compound  system  theory  remark  result
bare TiN(100)  reaction MoOCl4 → MoOCl3* + Cl* at a full inhibitor layer of acetylacetone (enol) (bound by Hacac → C5H7O2* + ½ H2; 3.4 per nm²), less one molecule per cell,, 1.78 nm² cell, gas at 10 Pa  transition-state theory on rev-vdW-DF2//r2SCAN+rVV10  not checked against measurements; from a constrained structure, not a true saddle; its electronic state is in doubt; the product can fall back, so it assumes a further step that takes 1 s; with estimated vibrations  log₁₀ of the net reaction rate per surface site (s⁻¹) at 250 °C, side reactions ignored -1.1; log₁₀ of the net reaction rate per surface site (s⁻¹) at 400 °C, side reactions ignored -0.8; log₁₀ of the net reaction rate per surface site (s⁻¹) at 550 °C, side reactions ignored -1.0
bare Ru(0001)  reaction HfCl4 → HfCl3* + Cl* at a full inhibitor layer of trimethylamine (bound by NMe3 → C3H8N* + ½ H2; 3.2 per nm²), less one molecule per cell,, 1.57 nm² cell, gas at 10 Pa  transition-state theory on optB88-vdW//r2SCAN+rVV10  not checked against measurements; the product can fall back, so it assumes a further step that takes 1 s; with estimated vibrations  log₁₀ of the net reaction rate per surface site (s⁻¹) at 150 °C, side reactions ignored -1.8; log₁₀ of the net reaction rate per surface site (s⁻¹) at 250 °C, side reactions ignored -1.4; log₁₀ of the net reaction rate per surface site (s⁻¹) at 350 °C, side reactions ignored -1.1
bare (110) face of molybdenum  reaction MoO2(acac)2 → C10H13MoO6* + H* (by C-H scission; MoO2(acac)2 = bis(acetylacetonato)dioxomolybdenum) at a full inhibitor layer of aniline (bound by aniline → C6H6N* + ½ H2; 2.6 per nm²), 1.54 nm² supercell, gas pressure 10 Pa  transition-state theory on r2SCAN+rVV10  not checked against measurements; a product has no bond to the surface, and might desorb; assumes that the H is carried off; with estimated vibrations  log₁₀ of the net reaction rate per surface site (s⁻¹) at 150 °C, side reactions ignored -8.0; log₁₀ of the net reaction rate per surface site (s⁻¹) at 250 °C, side reactions ignored -7.5; log₁₀ of the net reaction rate per surface site (s⁻¹) at 350 °C, side reactions ignored -7.1
bare (111) face of copper  reaction CF3C2H4SH → C3H4F3S* + H* (by S-H scission), 0.88 nm² supercell, gas pressure 10 Pa  transition-state theory on optB88-vdW//r2SCAN+rVV10  r2SCAN+rVV10 missed its lab check on sticking probabilities; assumes that the H is carried off  log₁₀ of the net reaction rate per surface site (s⁻¹) at 150 °C, side reactions ignored 3.6; log₁₀ of the net reaction rate per surface site (s⁻¹) at 250 °C, side reactions ignored 2.9; log₁₀ of the net reaction rate per surface site (s⁻¹) at 350 °C, side reactions ignored 2.4; log₁₀ of the net reaction rate per surface site (s⁻¹) at 450 °C, side reactions ignored 2.0
amorphous TiO2 with 4.1 OH per nm²  reaction pyridine → C5H5N(H)* (in which the surface's O-H bond parts, with what it took from the surface in brackets), 1.46 nm² cell, gas at 10 Pa  transition-state theory on HSE06-D3(BJ)//r2SCAN+rVV10  r2SCAN+rVV10 missed its lab check on sticking probabilities; no saddle was found; one patch of a glass that a learned potential made; the product can fall back, so it assumes a further step that takes 1 s  log₁₀ of the net reaction rate per surface site (s⁻¹) at 150 °C, side reactions ignored 4.3; log₁₀ of the net reaction rate per surface site (s⁻¹) at 250 °C, side reactions ignored 1.5; log₁₀ of the net reaction rate per surface site (s⁻¹) at 350 °C, side reactions ignored -0.8; log₁₀ of the net reaction rate per surface site (s⁻¹) at 450 °C, side reactions ignored -2.4
amorphous HfO2 with 6.7 OH per nm²  reaction O-H* + Hf(NMe2)4 → O-Hf(NMe2)3* + HNMe2 (Hf(NMe2)4 = tetrakis(dimethylamido)hafnium) at a full inhibitor layer of hexamethyldisilazane (bound by SiMe3(NHSiMe3) + H* → SiC3H9* + SiC3H11N; 2.5 per nm²), less one molecule per cell,, 1.19 nm² cell, gas at 10 Pa  transition-state theory on HSE06-D3(BJ)//r2SCAN+rVV10  not checked against measurements; from a constrained structure, not a true saddle; one patch of a glass that a learned potential made; the separated products may be too high; the top may be a constrained point on the way into the layer; with estimated vibrations  log₁₀ of the net reaction rate per surface site (s⁻¹) at 150 °C, side reactions ignored 4.1; log₁₀ of the net reaction rate per surface site (s⁻¹) at 250 °C, side reactions ignored 4.1; log₁₀ of the net reaction rate per surface site (s⁻¹) at 350 °C, side reactions ignored 3.5
methylated amorphous SiO2 (a model of SiOCH), with 2.8 Si-CH3 and 1.4 OH per nm²  reaction O-H* + Ru(C6H6)(chd) → O-Ru(C6H6)(chd·H)* (Ru(C6H6)(chd) = (benzene)(1,3-cyclohexadiene)ruthenium), 1.45 nm² cell, gas at 10 Pa  transition-state theory on r2SCAN+rVV10  this method missed its lab check on sticking probabilities; a lower path may exist; one patch of a glass that a learned potential made; the product can fall back, so it assumes a further step that takes 1 s; the slab may have a lower form  log₁₀ of the net reaction rate per surface site (s⁻¹) at 150 °C, side reactions ignored -8.2; log₁₀ of the net reaction rate per surface site (s⁻¹) at 250 °C, side reactions ignored -9.6; log₁₀ of the net reaction rate per surface site (s⁻¹) at 350 °C, side reactions ignored -10.6; log₁₀ of the net reaction rate per surface site (s⁻¹) at 450 °C, side reactions ignored -11.3
Cu₂O(100) with bridging OH at an areal density of 5.6/nm², standing in for copper's native oxide  reaction O-H* + Ru(tmm)(CO)3 → O-Ru(CO)3(tmm·H)* (Ru(tmm)(CO)3 = tricarbonyl(trimethylenemethane)ruthenium) at a full inhibitor layer of acetylacetone (enol) (bound by Hacac + OH* → C5H7O2* + H2O; 2.8 per nm²), less one molecule per cell,, 1.43 nm² supercell, gas pressure 10 Pa  transition-state theory on optB88-vdW//r2SCAN+rVV10  not checked against measurements; the product can fall back, so it assumes a further step that takes 1 s; with estimated vibrations  log₁₀ of the net reaction rate per surface site (s⁻¹) at 150 °C, side reactions ignored -12.0; log₁₀ of the net reaction rate per surface site (s⁻¹) at 250 °C, side reactions ignored -12.4; log₁₀ of the net reaction rate per surface site (s⁻¹) at 350 °C, side reactions ignored -12.6
amorphous Al2O3 with 7.2 OH per nm²  reaction RuCpEt(CO)2 → Ru(C5H5)Et(CO)* + CO (RuCpEt(CO)2 = dicarbonyl(cyclopentadienyl)(ethyl)ruthenium), 1.11 nm² cell, gas at 10 Pa  transition-state theory on r2SCAN+rVV10  this method missed its lab check on sticking probabilities; includes a surface proton's move; one patch of a glass that a learned potential made; the slab has a lower form; with estimated vibrations  log₁₀ of the net reaction rate per surface site (s⁻¹) at 150 °C, side reactions ignored -16.6; log₁₀ of the net reaction rate per surface site (s⁻¹) at 250 °C, side reactions ignored -13.8; log₁₀ of the net reaction rate per surface site (s⁻¹) at 350 °C, side reactions ignored -11.8; log₁₀ of the net reaction rate per surface site (s⁻¹) at 450 °C, side reactions ignored -10.4
amorphous Ta2O5 with 4.7 OH per nm²  reaction SiMe2(NMe2)2 → SiC6H18N2(H)* (in which the surface's O-H bond parts, with what it took from the surface in brackets; SiMe2(NMe2)2 = bis(dimethylamino)dimethylsilane), 1.27 nm² cell, gas at 10 Pa  transition-state theory on optB88-vdW//r2SCAN+rVV10  r2SCAN+rVV10 missed its lab check on sticking probabilities; no saddle was found; one patch of a glass that a learned potential made; the product can fall back, so it assumes a further step that takes 1 s; the slab has a lower form  log₁₀ of the net reaction rate per surface site (s⁻¹) at 150 °C, side reactions ignored 4.2; log₁₀ of the net reaction rate per surface site (s⁻¹) at 250 °C, side reactions ignored 1.0; log₁₀ of the net reaction rate per surface site (s⁻¹) at 350 °C, side reactions ignored -1.5; log₁₀ of the net reaction rate per surface site (s⁻¹) at 450 °C, side reactions ignored -3.4
amorphous Si₃N₄, surface groups: 4.3 NH₂/nm² + 4.3 NH/nm²  reaction N-H* + MoCl5 → N-MoCl4* + HCl at a full inhibitor layer of CF3COOH (bound by CF3COOH + NH2* → C2O2F3* + NH3; 3.4 per nm²), less one molecule per cell,, 1.16 nm² supercell, gas pressure 10 Pa  transition-state theory on optB88-vdW//r2SCAN+rVV10  not checked against measurements; its edge-sharing tetrahedra may be unusually reactive; one patch of a glass that a learned potential made; the slab has a lower form; with estimated vibrations  log₁₀ of the net reaction rate per surface site (s⁻¹) at 250 °C, side reactions ignored -1.5; log₁₀ of the net reaction rate per surface site (s⁻¹) at 400 °C, side reactions ignored -1.4; log₁₀ of the net reaction rate per surface site (s⁻¹) at 550 °C, side reactions ignored -1.3
H/Si(100)-(2×1) at one H per dimer atom  reaction Si-H* + GeCl4 → Si-GeCl3* + HCl, 1.18 nm² supercell, gas pressure 10 Pa  transition-state theory on rev-vdW-DF2//r2SCAN+rVV10  this method missed its lab check on sticking probabilities; other bonds change too; with estimated vibrations  log₁₀ of the net reaction rate per surface site (s⁻¹) at 150 °C, side reactions ignored -12.5; log₁₀ of the net reaction rate per surface site (s⁻¹) at 250 °C, side reactions ignored -9.8; log₁₀ of the net reaction rate per surface site (s⁻¹) at 350 °C, side reactions ignored -8.0; log₁₀ of the net reaction rate per surface site (s⁻¹) at 450 °C, side reactions ignored -6.7
bare (111) face of platinum  reaction MoCl5 → MoCl5* (between the inhibitors) at a full inhibitor layer of trimethoxy(propyl)silane (bound by Si(nPr)(OMe)3 → SiC6H15O3* + ½ H2; 1.8 per nm²), 1.67 nm² supercell, gas pressure 10 Pa  transition-state theory on optB88-vdW//r2SCAN+rVV10  not checked against measurements; from a constrained structure, not a true saddle; its electronic state is in doubt; the adsorbed precursor is ionized, so this holds only at about one per cell; the inhibitors move aside, over an unknown barrier; the product can fall back, so it assumes a further step that takes 1 s; the top may be a constrained point on the way into the layer; with estimated vibrations  log₁₀ of the net reaction rate per surface site (s⁻¹) at 250 °C, side reactions ignored -1.4; log₁₀ of the net reaction rate per surface site (s⁻¹) at 400 °C, side reactions ignored -4.1; log₁₀ of the net reaction rate per surface site (s⁻¹) at 550 °C, side reactions ignored -5.8
clean (100) surface of Si₀.₅Ge₀.₅ with p(2×2) ordering of buckled dimers  reaction SiHCl3 → SiHCl2* + Cl*, 1.22 nm² supercell, gas pressure 10 Pa  transition-state theory on optB88-vdW//r2SCAN+rVV10  r2SCAN+rVV10 missed its lab check on sticking probabilities; a lower path may exist; one random arrangement of the alloy  log₁₀ of the net reaction rate per surface site (s⁻¹) at 150 °C, side reactions ignored 0.4; log₁₀ of the net reaction rate per surface site (s⁻¹) at 250 °C, side reactions ignored 0.3; log₁₀ of the net reaction rate per surface site (s⁻¹) at 350 °C, side reactions ignored 0.2; log₁₀ of the net reaction rate per surface site (s⁻¹) at 450 °C, side reactions ignored 0.1
bare (110) face of tungsten  reaction HfCp2Me2 → Hf(C5H5)2Me* + Me* (HfCp2Me2 = bis(cyclopentadienyl)dimethylhafnium) at a full inhibitor layer of pyridine (bound by pyridine → C5H4N* + ½ H2; 4.7 per nm²), less one molecule per cell,, 1.48 nm² supercell, gas pressure 10 Pa  transition-state theory on r2SCAN+rVV10  not checked against measurements; a product has no bond to the surface, and might desorb; an unconfirmed saddle; the product can fall back, so it assumes a further step that takes 1 s; with estimated vibrations  log₁₀ of the net reaction rate per surface site (s⁻¹) at 150 °C, side reactions ignored -15.4; log₁₀ of the net reaction rate per surface site (s⁻¹) at 250 °C, side reactions ignored -15.4; log₁₀ of the net reaction rate per surface site (s⁻¹) at 350 °C, side reactions ignored -15.5
hydroxylated (1̄11) surface of monoclinic ZrO₂, with 4.5 bridging OH groups per nm²  reaction O-H* + Ru(tmm)(CO)3 → O-Ru(CO)3(tmm·H)* (Ru(tmm)(CO)3 = tricarbonyl(trimethylenemethane)ruthenium) at a full inhibitor layer of acetylacetone (enol) (bound by Hacac + OH* → C5H7O2* + H2O; 3.0 per nm²), 1.33 nm² supercell, gas pressure 10 Pa  transition-state theory on ωB97M-V//r2SCAN+rVV10  not checked against measurements; from a constrained structure, not a true saddle; the final products' energy is unknown; with estimated vibrations  log₁₀ of the net reaction rate per surface site (s⁻¹) at 150 °C, side reactions ignored -38.2; log₁₀ of the net reaction rate per surface site (s⁻¹) at 250 °C, side reactions ignored -31.0; log₁₀ of the net reaction rate per surface site (s⁻¹) at 350 °C, side reactions ignored -26.0